First-principles data

| Formula | Space group | Case | Functional | Remark | Result |
|---|---|---|---|---|---|
| Cs2SO4 | Pnma | Cl on O's site, site 4c at 0.44 0.25 0.59 | DD-RSH-CAM | - | (1+/0) charge transition level above the VBM 5.40 eV; donor ionization energy (1+/0) 4.51 eV; acceptor ionization energy (0/1-) 5.60 eV; (0/1-) charge transition level below the CBM 4.31 eV |
| zircon-type hafnium(IV) silicate | - | (P(Si) + V(Si)) complex | HSE06 | P_Si–v_Si(-5) has rearranged away from the named sites; P_Si–v_Si(-5) may not be converged; P_Si–v_Si can rearrange into a lower defect | metastable (4-/5-) charge transition level above the VBM 5.46 eV; metastable (4-/5-) charge transition level below the CBM 1.78 eV |
| tetragonal ordered Cd0.5Zn0.5S | I-42d, tetragonal | (001) surface plane, terminated by Cd (out of CdZn), with 2 S beneath, from the bulk band edges | HSE06 | - | E_vac − E_CBM 3.43 eV |
| orthorhombic KCdCl3 (potassium trichlorocadmate) | Pnma, orthorhombic | (101) surface plane, Cl-terminated, with K beneath, from the bulk band edges | r2SCAN+rVV10 | - | E_vac − E_VBM 7.52 eV |
| monoclinic LuYO3 | C2, monoclinic | (11-1) surface plane, LuO3-terminated, with Lu2YO3 beneath, from the bulk band edges | HSE06 | - | E_vac − E_VBM 6.06 eV |
| Sr2GaSi3 | Pmm2 | (111) surface, ending in GaSi over 2 Sr | r²SCAN | - | work function φ 3.46 eV |
| orthorhombic Cs2ReO3Cl3 | Pnma, orthorhombic | (100) surface plane, Cs-terminated, with O beneath | r2SCAN+rVV10 | - | surface energy per unit area 0.23 J/m² |
| monoclinic Mg2HfO4 | C2/m, monoclinic | V(O) center, 4i, frac. coords. 0.16 0 0.32, growth conditions minimizing the defect's E_form | r2SCAN with HSE06 band edges | further charges may be stable | charge-state +2 formation energy (E_F at the VB maximum) -5.78 eV; charge-state +1 formation energy (E_F at the VB maximum) -2.70 eV; charge-state 0 formation energy (E_F at the VB maximum) 1.25 eV |